Computed values

Compound; Case; Method; Remark; Forward reaction barrier from the adsorbed state [eV]; Apparent barrier referenced to separated reactants [eV]; Ea,rev (from adsorbed products) [eV]
low-cristobalite SiO2(101) with 4.9 single silanol groups per square nanometre; reaction O-H* + CrCp2 → O-Cr(C5H5)* + CpH (first ligand exchange), surface cell area 1.63 nm²; HSE06-D3(BJ)//r2SCAN+rVV10; "r2SCAN+rVV10 missed its lab check on barriers; a spin crossing wasn't calculated"; 1.23; 0.45; 0.81